Crystal & Functional & Remark & d(Al–Cl) at the transition state for the bond being cleaved [Å] & Magnitude of the imaginary vibrational wavenumber at the saddle point, slab kept rigid [cm^-1] & Bader charge on the adsorbate in the transition state (net) [e] & ZPE(TS) − ZPE(reactant state) [eV] \\
\hline
AlH(CH$_{3}$)$_{2}$Cl* → AlH(CH$_{3}$)$_{2}$* + Cl* on the Al-terminated Ni$_{2}$Al$_{3}$(10$\bar{1}$1) surface & rev-vdW-DF2 & an earlier saddle may be higher & 3.28 & 35 & -1.35 & -0.01 \\
dissociation of adsorbed AlH$_{3}$Cl into adsorbed AlH$_{3}$ and Cl on the Al/Ru-terminated RuAl(110) surface & rev-vdW-DF2 & the saddle is mainly another motion than the bond's breaking & 2.15 & 62 & -0.04 & -0.02 \\